Calculated properties

formula; space group; case; functional; remark; energy of substitution [eV]
Cu2CdSiS4; Pmn21; Ga substituting for Si, 1 in 4; r2SCAN+D3(BJ); -; 0.34
trigonal ScGe₂BiSe₅; P3m1, #156; substitutional lithium on the germanium site (site 2 of 2), site fraction 1/8; LAK; doubtful: it includes the strain energy of another functional's geometry; -1.95